* α-Al2O3 (space group R-3c), interstitial Ag, charge 0, spin 1/2, about C3 symmetry: DD-PBE0 on HSE06 geometries (remark: this charge is never the stable one) net spin on all the Ag atoms 0.18 electrons, net spin on all the Al atoms 0.35 electrons, net spin on all the O atoms 0.46 electrons